DFT results

## Co1 S5 Ta2 in No. 63
r²SCAN + SOC results
magnetic anisotropy energy density: 0.34 MJ/m³
anisotropy energy E_ani: 0.33 meV per magnetic atom